First-principles data

At the DFT-r2SCAN level, ZrNiGa5 [P4/mmm] shows a number of 4d electrons per zirconium atom in filled states of 3.3, a normalized first moment of the occupied Zr 4d projected density of states about EF of -3.08 eV, a number of 3d electrons per nickel atom in filled states of 8.9, a normalized first moment of the occupied Ni 3d projected density of states about EF of -2.86 eV, a number of 4s electrons per gallium atom in filled states of 1.1 and a normalized first moment of the occupied Ga 4s projected density of states about EF of -7.16 eV.